Simulation summary

| formula | symmetry | case | theory | phonon-limited resistivity at 300 K [μΩ cm] | experiment |
|---|---|---|---|---|---|
| Zn₃AuCa₂ | No. 8 | - | GGA-PBEsol | 27.1 | - |
| TiW₃ | No. 40 | constrained to the W₃Mo lattice | GGA-PBEsol | 79.7 | - |
| Sr2AlAu | Amm2 | - | GGA-PBEsol | 35.8 | - |
| Pd | Fm-3m | +1.5% biaxial strain in the (111) plane | r2SCAN meta-GGA | 10.1 | unstrained Pd (fcc, Fm-3m): resistivity 10.8 μΩ cm (273 K) |